{"compound": "triclinic SrBa₃C₆", "space_group": "P1", "system": "substitutional N impurity at the C site", "method": "the study of a defect (r²SCAN+rVV10, against HSE06's band edges)", "formation energy of the defect with the Fermi level at mid-gap, under growth conditions that favour it [eV]": -0.21}
{"compound": "tetragonal MoLa₂O₆", "space_group": "I4₁/acd", "system": "interstitial F atom", "method": "the study of a defect (r²SCAN, against HSE06's band edges)", "formation energy of the defect with the Fermi level at mid-gap, under growth conditions that favour it [eV]": 1.78, "fluorine interstitial defect formation energy relative to the pure element, with the Fermi level at midgap [eV]": -1.51}
{"compound": "tetragonal Cd₄TeSeS₂", "space_group": "I4̄2m", "system": "substitutional P impurity at the S site", "method": "the study of a defect (r²SCAN+rVV10, against HSE06's band edges, with one trapped carrier's self-interaction removed)", "formation energy of the defect with the Fermi level at mid-gap, under growth conditions that favour it [eV]": 0.88}
{"compound": "monoclinic SnHgAg₂Se₃S", "space_group": "Cm", "system": "interstitial H atom", "method": "the study of a defect (r²SCAN+rVV10, against HSE06's band edges)", "formation energy of the defect with the Fermi level at mid-gap, under growth conditions that favour it [eV]": 0.77}
{"compound": "tetragonal AlZn₂Cd₂LiS₆", "space_group": "I4̄2d", "system": "substitutional P impurity at the S site", "method": "the study of a defect (r²SCAN+rVV10, against HSE06's band edges, with one trapped carrier's self-interaction removed)", "formation energy of the defect with the Fermi level at mid-gap, under growth conditions that favour it [eV]": 0.92}
{"compound": "orthorhombic Ga₂Cd₃S₆", "space_group": "Fdd2", "system": "substitutional P impurity at the S site", "method": "the study of a defect (r²SCAN, against HSE06's band edges)", "formation energy of the defect with the Fermi level at mid-gap, under growth conditions that favour it [eV]": 1.45}
{"compound": "orthorhombic CuGe₂N₃", "space_group": "Cmc2₁", "system": "substitutional C impurity at the N site", "method": "the study of a defect (r²SCAN, against HSE06's band edges)", "formation energy of the defect with the Fermi level at mid-gap, under growth conditions that favour it [eV]": 1.85}
{"compound": "triclinic RuAsP₃", "space_group": "P1", "system": "interstitial H atom", "method": "the study of a defect (r²SCAN+rVV10, against HSE06's band edges)", "formation energy of the defect with the Fermi level at mid-gap, under growth conditions that favour it [eV]": 1.58}
{"compound": "CuBTe2", "space_group": "I-42d", "system": "interstitial H", "method": "the study of a defect (r²SCAN, against HSE06's band edges)", "formation energy of the defect with the Fermi level at mid-gap, under growth conditions that favour it [eV]": 0.92}
{"compound": "weberite-type TaY₃O₇", "space_group": "C222₁", "system": "interstitial H atom", "method": "the study of a defect (r²SCAN, against HSE06's band edges)", "formation energy of the defect with the Fermi level at mid-gap, under growth conditions that favour it [eV]": 0.69}
{"compound": "tetragonal AgBaPoF", "space_group": "P4/nmm", "system": "interstitial H atom", "method": "the study of a defect (r²SCAN+rVV10, against HSE06's band edges)", "formation energy of the defect with the Fermi level at mid-gap, under growth conditions that favour it [eV]": 2.19, "ΔE_form(H_i, q = +1) at the VBM [eV]": 1.35}
{"compound": "Bi2MgS4", "space_group": "Fd-3m", "system": "Pb on Bi's site", "method": "the study of a defect (r²SCAN, against HSE06's band edges, with one trapped carrier's self-interaction removed)", "formation energy of the defect with the Fermi level at mid-gap, under growth conditions that favour it [eV]": 0.25, "acceptor-related photoluminescence band maximum ħω_max [eV]": 1.26}
{"compound": "Sr2Si5N8", "space_group": "Pmn21", "system": "B on Si's site", "method": "the study of a defect (r²SCAN, against HSE06's band edges)", "formation energy of the defect with the Fermi level at mid-gap, under growth conditions that favour it [eV]": 1.38}
{"compound": "Ag2Te3O8", "space_group": "P21/c", "system": "Ag vacancy", "method": "the study of a defect (r²SCAN, against HSE06's band edges)", "formation energy of the defect with the Fermi level at mid-gap, under growth conditions that favour it [eV]": 0.33}
{"compound": "orthorhombic Hg₂CuTe₂I", "space_group": "Cmc2₁", "system": "interstitial H atom", "method": "the study of a defect (r²SCAN+rVV10, against HSE06's band edges)", "formation energy of the defect with the Fermi level at mid-gap, under growth conditions that favour it [eV]": 1.67}
{"compound": "orthorhombic YOF", "space_group": "Pnma", "system": "interstitial Na atom", "method": "the study of a defect (r²SCAN, against HSE06's band edges, with one trapped carrier's self-interaction removed)", "formation energy of the defect with the Fermi level at mid-gap, under growth conditions that favour it [eV]": 2.44, "sodium interstitial defect formation energy relative to the pure element, with the Fermi level at midgap [eV]": 2.44}